vdW-DF-cx predicts that a magnesium substitutional on tin in SnS₂ (Fd3̄m, cubic) (25% Mg) has a calculated max. energy gap near E_F of 1.011 eV and a calculated gap between the highest occupied and lowest unoccupied levels of 0.000 eV. Experimentally, undoped SnS2 (hexagonal, P-3m1) has a band gap of 2.3 eV.
r2SCAN+SOC gives an indium substitutional on boron in w-BN (1 in 36) a substitution energy E_sub of 9.77 eV.
hybrid DFT (HSE06) gives the Mg₃Sc₄Rh(110) surface (P4/mmm, tetragonal) (9.2 Å film) (remark: doubtful) a net magnetization of 0.15 μ_B/atom.
SevenNet-0 (machine-learned potential) predicts that the RbSr₂TaO₅(010) surface (Immm, orthorhombic) (6.2 Å film) has a γ_surf of 0.79 J m⁻².